DFT results

Ge₂SbGaTe₅ (space group P3m1), point defect P_Te (next to 3 Ge and 3 Sb), 20% P substitution by rev-vdW-DF2 → density of states within about 0.4 eV of the Fermi level 0.403 states/eV per atom
ordered InAs₀.₇₅P₀.₂₅ (space group P-43m), point defect Si_P, 1/4 substitution by DFT (LDA) → calculated gap between filled and empty levels 0.000 eV
GeSn₂N₄ (space group Pm), point defect Al_Sn (site 1 of 4), 25% Al substitution by PBE+D3(BJ) (remark: doubtful: the moment doesn't fit the electron count, so bands are partly filled on this k-mesh) → net spin moment of the cell 0.662 μB, largest spin moment on one atom 0.205 μB
beta-Si₃N₄, (0001) slab, slab thickness = 4.4 Å by HSE06@PBE → ionization energy 6.74 eV
PdNi₂ (space group P-3m1) by DFT-PBE → lattice constant a 2.641 Å, lattice constant c 6.259 Å
Sb4S4BrI3 (space group Pm) by PBE+D3(BJ) → lattice constant a 8.385 Å, lattice constant b 4.027 Å, lattice constant c 10.02 Å
ordered Hg₀.₂₅Zn₀.₇₅S (space group P3m1), (11-20) slab, slab thickness = 3.9 Å by PET-OMAD-S (machine-learned potential) → surface energy 0.30 J/m2
RhCo2Pt3 (space group P4/mmm), (101) surface, 10.6 Å film by DFT (LDA) → work function 5.03 eV
Ta₂Te (space group P4/nmm), two-dimensional crystal, 1L nanosheet by DFT (LDA) → work function 4.08 eV
scheelite HfGeO₄, (001) slab, slab thickness = 10.5 Å by MACE-MPA-0 (machine-learned potential) → surface energy 0.89 J/m2
GaP, (110) film, about 8 Å thick, with Sb for the outermost P by DFT-PBEsol → mean distance to the nearest neighbour 2.380 Å, height between the outermost atoms 7.016 Å, distance from a replaced site to the nearest atom of the rest of the film 2.548 Å
stishovite (SiO2) (space group P42/mnm), (001) surface, 4.0 Å film by HSE06@PBE → ionization energy 8.32 eV; vs experiment: SiO2 (amorphous): ionisation energy 9.4 eV
rock-salt InN (space group Fm-3m), (110) surface, 16.5 Å film by PBE+D4 (remark: doubtful: it includes the strain energy of another functional's geometry) → surface energy 1.85 J/m2
ZrO₂ (space group Pca2₁), (100) slab, slab thickness = 10.4 Å by DFT-PBE → ionization energy 7.29 eV
InGaS2 (space group R3m), sheet, 2 layers by PBE0@PBE (remark: doubtful) → electron affinity 3.63 eV
ZrTi₂N₃ (space group Immm) by DFT-PBE → lattice constant a 3.092 Å, lattice constant b 4.391 Å, lattice constant c 9.288 Å, density 6.031 g/cm³, mean distance to the nearest neighbour 2.140 Å, shortest distance between two atoms 2.112 Å
ordered Ta₀.₂₅Nb₀.₇₅N (space group Imm2), (100) slab, slab thickness = 7.3 Å by DFT-PBEsol → surface energy 3.27 J/m2
ScV₄N₅ (space group P4/mmm), (101) slab, slab thickness = 5.6 Å by DFT-PBEsol (remark: doubtful: the cells may differ in a second way, such as a distortion that only some of them made, so their differences needn't come from the stated change) → density of states within about 0.2 eV of the Fermi level 0.703 states/eV per atom
RhPd₂ (space group C2/m), (100) slab, slab thickness = 20.2 Å by MACE-MPA-0 (machine-learned potential) → surface energy 1.69 J/m2
ordered Ta₀.₅Nb₀.₅PtS₀.₅Se₃.₅ (space group Pm) by MS2 → density of states within about 0.4 eV of the Fermi level 0.369 states/eV per atom
Co₂Ni₃Cu₂ (space group R3m) by PET-OMat-S (machine-learned potential) → bulk modulus 183 GPa
Mg4ZnS3Se2 (space group Cm) by DFT (r2SCAN) → lattice constant a 6.961 Å, lattice constant b 20.34 Å, lattice constant c 4.031 Å, density 2.974 g/cm³, mean distance to the nearest neighbour 2.435 Å, mean distance from Mg to its 4 nearest neighbours 2.500 Å
WMoO6 (space group P4/nmm) by HSE03 → calculated widest gap near the Fermi level 1.006 eV, calculated gap between filled and empty levels 1.006 eV
In2AlAs2Sb (space group Imm2), Pb substituting for In (next to 4 As), 1 in 10 by DFT-PBEsol → lattice constant a 4.301 Å, lattice constant b 4.348 Å, mean distance from the doped site to its 4 nearest neighbours 2.763 Å, change in volume per atom 1.605 %
YGaAlN₃ (space group Cc), point defect Sn_Ga, 16.7% Sn substitution by DFT-PBEsol → lattice constant a 10.31 Å, lattice constant b 5.824 Å, lattice constant c 5.163 Å, mean distance from the doped site to its 4 nearest neighbours 2.052 Å, change in volume per atom 1.578 %
quartz-type GeO₂, (0001) slab, slab thickness = 5.7 Å by DFT-PBEsol → electron affinity 6.06 eV
PdNiGe₂ (space group Pmn2₁), (100) slab, slab thickness = 3.6 Å by DFT (r2SCAN) (remark: doubtful: it includes the strain energy of another functional's geometry) → surface energy 1.16 J/m2
α-B₆O by MACE-MPA-0 (machine-learned potential) → formation energy -0.78 eV/atom
antifluorite Na₂S, (111) slab, slab thickness = 15.1 Å by PBE+D3 → electron affinity 1.14 eV
Sr₂PdZnSi₆ (space group Cm), (010) slab, slab thickness = 4.4 Å by WC → work function 3.67 eV
MgO, (0001) film, about 11 Å thick, with Ni for the outermost Mg by DFT-PBE → net magnetic moment 0.39 μB/atom
ZrSnS₄ (space group P2/m) by hybrid DFT (HSE06) → calculated smallest direct gap 1.306 eV